Simulation summary

ordered Ga$_{0.75}$Al$_{0.25}$P$_{0.75}$Sb$_{0.25}$ [R3m] / GFN1-xTB (tight binding) / frequency of the lowest Γ-point optical mode (negative values denote imaginary frequencies): 26.49 1/cm
SnIn$_{3}$Ge$_{2}$Sb$_{3}$ [R3] / SevenNet-l3i5 (machine-learned potential) / E$_{f}$: 0.05 eV/atom
LaRbO$_{2}$ [R3m] / DSH / computed bandgap energy: 6.33 eV
ordered ZnS$_{0.25}$Se$_{0.25}$Te$_{0.5}$ [P$\bar{4}$2m] / DFT (PBEsol) / Θ$_{D}$ (elastic): 257.1 K
Si5C [P3m1], -0.8% biaxial strain in the (0001) plane / DFT (PBEsol) / mean atomic volume: 16.4 Å3/atom
ordered Mg$_{0.25}$Cd$_{0.25}$Hg$_{0.5}$Se [I$\bar{4}$2m], +1.6% uniaxial strain along [100] / PBEsol+D3(BJ) (remark: doubtful: the gap is so narrow that the bands may be crossed or inverted) / computed smallest valence-to-conduction band gap at the same k-point: 0.122 eV
GaLiNa$_{2}$I$_{4}$ [I4/mmm] / r2SCAN meta-GGA (remark: doubtful: the cell and its end members may not have kept one structure) / Na$_{3}$GaI$_{4}$–Li$_{3}$GaI$_{4}$ mixing energy (I4/mmm endmembers as reference): 2.170 meV per atom
MnAlPb [I4mm] / r2SCAN meta-GGA (remark: doubtful: it relaxed to a cell whose proportions differ from the given one's by over 8%) / net magnetization: 1.26 μB per atom
AgSrO$_{2}$ [P4/mmm], -0.8% uniaxial strain along [001] / SevenNet-l3i5 (machine-learned potential) (remark: without LO-TO splitting) / top zone-centre optical mode: 527 1/cm
AlGaS2Te [Cc] / r2SCAN meta-GGA (remark: doubtful) / m$_{h}$* (harmonic average over directions): 1.729 mₑ
BaZnOSe [P63mc], on the lattice of BaZnOS / r2SCAN meta-GGA / static ε$_{r}$: 10.1
O [C2/m] / DFT-LDA / mean atomic volume: 10.7 Å3/atom